single Ag adatom at an A step (with a square microfacet) of Ir(111) by r²SCAN+rVV10 → energy at the lower step edge relative to the terrace -0.768 eV
a single In adatom at a B step (with a triangular microfacet) of Au(111) by RPBE → energy at the lower step edge relative to the terrace -0.204 eV
isolated V adatom at a close-packed step of the V(110) surface by RPBE (remark: functionals disagree on its spin) → energy at the lower step edge relative to the terrace -0.585 eV
isolated Ni(ads) at step B (triangular microfacet) of Cu(111) by RPBE → energy at the lower step edge relative to the terrace -0.697 eV
single Ta adatom at an A step (with a square microfacet) of Rh(111) by RPBE (remark: the adatom is metastable, as it's lower once it enters or rearranges the surface) → energy at the lower step edge relative to the terrace -1.082 eV
isolated Pt(ads) at step B (triangular microfacet) of Zr(0001) by RPBE (remark: the program warned about an electronic state; the slab's magnetism may be an artefact) → energy at the lower step edge relative to the terrace -0.189 eV
isolated Ta(ads) at step B (triangular microfacet) of Re(0001) by RPBE → energy at the lower step edge relative to the terrace -0.882 eV
single Hf adatom at a densely packed step edge of Nb(110) by r²SCAN+rVV10 (remark: the slab's magnetism may be an artefact) → energy at the lower step edge relative to the terrace -1.279 eV